Computed values

formula, space group, case, functional, mass that the first step takes up as CO [%]
AgV2O6, P-1, "species: CO, start: crystal", r2SCAN+U, 4.1